Task: estimate the rVV10 result for C4S6 (#14) (-3% biaxial strain parallel to (010)).
Answer: hole mass (harmonic mean over directions) 1.819 m_e, energy relative to the unstrained cell 1.495 meV/atom and mean in-plane stress, positive in tension -0.445 GPa

Task: estimate the DFT-r2SCAN result for Ag4CuAuTa2Te8 (#119).
Answer: hole mass (harmonic mean over directions) 0.441 m_e

Task: estimate the DFT-PBEsol result for FrRb2VTe4 (#121).
Answer: hole mass (harmonic mean over directions) 0.708 m_e

Q: What does v2-sregTM give for Th4N2Sb2SO (#21)?
A: The hole mass (harmonic mean over directions) is 0.280 m_e and the median energy of the optical transitions is 2.733 eV.

Task: estimate the DFT-r2SCAN result for MgGa2O4 (#62) (remark: doubtful).
Answer: hole mass (harmonic mean over directions) 5.997 m_e

Q: What does rVV10 give for C12H16CdN2O8 (#12) (at 1.5 gigapascals) (remark: doubtful)?
A: The hole mass (harmonic mean over directions) is 3.701 m_e.

Q: What does DFT-PBEsol give for 6H-Ba4Ta2O9 (#176) (at 8 gigapascals)?
A: The hole mass (harmonic mean over directions) is 2.190 m_e.

Q: What does DFT (LDA) give for C12H8N2O4 (P-1) (at 2 GPa) (remark: doubtful)?
A: The hole mass (harmonic mean over directions) is 5.448 m_e.

Task: estimate the r²SCAN+rVV10 result for BiCrCl6 (C2) (remark: doubtful).
Answer: hole mass (harmonic mean over directions) 2.543 m_e

Task: estimate the DFT (LDA) result for ordered In0.6Sc0.4N (#12) (under uniaxial strain of +3% in the [001] direction).
Answer: hole mass (harmonic mean over directions) 0.454 m_e

Q: What does DFT-r2SCAN give for SrPdO3 (#194)?
A: The hole mass (harmonic mean over directions) is 2.143 m_e.

Q: What does DFT-PBEsol give for ordered In0.1Ga0.1Al0.8As0.4P0.6 (#6) (-0.75% biaxial strain parallel to (001))?
A: The hole mass (harmonic mean over directions) is 0.297 m_e, the energy relative to the unstrained cell is 1.368 meV/atom and the mean in-plane stress, positive in tension is -1.317 GPa.